At the LDA level, CdSc2SnO6 [P-6m2] (remark: without LO-TO splitting) shows a top optical phonon of 698 cm⁻¹.